1. NaN3 (space group I4/mcm, #140): r2SCAN, of the electrons alone, at long wavelengths refractive index 1.645, refractive index anisotropy (Δn) 0.296 [measured: NaN3 (R-3m): refractive index 1.38 (in the basal plane), size of the birefringence 0.36 (at 589 nm)]
2. rock-salt CdTe (space group Fm-3m): r2SCAN+rVV10 ΔE_f -0.40 eV/atom [measured: CdTe (F-43m): formation enthalpy -102.6 kJ/mol (298 K)]
3. Zr2TeS (space group P-6m2, #187): r²SCAN density 6.79 g/cm³, formation energy with respect to competing phases 67 meV per atom, cohesive energy 5.53 eV/atom, electronic density of states at the Fermi level N(E_F) 0.14 per eV per atom
4. LuTe (space group P-6m2, #187): r2SCAN+rVV10 ΔE_f -1.32 eV/atom
5. Ca2PtTiO6 (space group P21/c, #14): r²SCAN ΔE_f -2.60 eV/atom
6. half-Heusler MgCuSn, compare: mixture: LDA against the same mixture ΔE_LDA vs. competing-phase mixture -51 meV per atom
7. KMg4(BO3)3 (space group P2/c, #13): r²SCAN ΔE_f -2.71 eV/atom
8. SrCdAl (space group Imma, #74): PBE density 4.84 g/cm³, formation energy with respect to competing phases 53 meV per atom, cohesive energy 2.18 eV/atom, electronic density of states at the Fermi level N(E_F) 0.50 per eV per atom
9. A15 Mo3Ge: r²SCAN cell volume per atom 15.1 Å³/atom
10. ThTi2O6 (space group P-31m, #162): HSE06 ΔE_f -3.47 eV/atom [measured: ThTi2O6 (brannerite, C2/m): formation enthalpy -3095 kJ/mol (drop solution calorimetry)]
11. NaLiS (space group P4/nmm, #129): the Bethe-Salpeter equation (on r2SCAN's bands) Bethe-Salpeter binding energy E_b of the first singlet exciton 0.365 eV, first bright exciton energy above S_1 0.000 meV, energy difference ΔE between the first non-dark singlet state and the lowest singlet state 0.000 meV, total oscillator strength of the lowest bright exciton 3.25 per nm³, lowest bright exciton oscillator strength for optimally polarised light 4.9 per nm³, singlet–triplet energy gap ΔE_ST 56.4 meV
12. Li2TmZn4 (space group P63/mmc, #194): r²SCAN r2SCAN full-QHA average linear CTE at room temperature 19.1 ppm/°C, r²SCAN fraction of the positive part of CTE(300 K) compensated by modes with γ_i < 0 12 %, tensile modulus × squared mean CLTE (300 K, r2SCAN) 19.3 J/(m³ K²)